Computed values

## Sc5GeS5 in C2/m
phonons alone in r2SCAN, at 300 K results
r2SCAN electron mean free path at room temperature, including any spin-orbit correction: 12.5 nm
resistivity due to phonon scattering at room temperature, calculated with the r2SCAN functional and any correction for spin-orbit interaction: 26.22 μΩ cm

## AgHf4N3 (silver hafnium nitride) in #166
r²SCAN results
net magnetic moment μ: 0.00 μB per atom